Within HSE06 on r2SCAN geometries, a Ga atom (neighbours O at 1.85, 1.90, 1.93, 1.96 and 2.13 Å; nearest metal Ga at 2.78 Å; 4.44 Å from the defect) at an O vacancy (charge +1; the missing O was bonded to 2 Ga; nearest metals Ga at 1.8 Å, Ga at 1.9 Å, Ga at 2.6 Å, Ga at 3.6 Å and Ga at 3.6 Å) in Ga₂O₃ (amorphous) (remark: a learned potential made the glass; the structure isn't a minimum in HSE06; this form is never the stable one in HSE06) is found to have a s-orbital spin population in the atom's PAW sphere of 0.002 electrons, a p-electron spin moment of the atom within its PAW sphere of 0.001 electrons and a local d spin magnetization in the PAW sphere of 0.001 electrons.
Within HSE06 on r2SCAN geometries, an O atom (neighbours Zn at 1.96 Å (which has 3 O), Zn at 2.03 Å (4 O), In at 2.18 Å (6 O), In at 2.37 Å (4 O); 3.49 Å from the defect) at an O vacancy (charge +1; the missing O was bonded to 3 In; nearest metals In at 2.0 Å, In at 2.3 Å, In at 2.4 Å, Ga at 3.3 Å and Ga at 3.7 Å) in low-density a-InGaZnO₄ (ρ = 4.75 g/cm³) (remark: not checked against measurements; a learned potential made the glass; this form is never the stable one in HSE06) is found to have a contact hyperfine parameter for O-17 of -65.9 MHz, a principal ¹⁷O HFCC (smallest in magnitude) of -52.3 MHz, an intermediate-magnitude principal value of the ¹⁷O hyperfine tensor of -52.5 MHz and a largest-magnitude ¹⁷O A-tensor principal component of -92.9 MHz.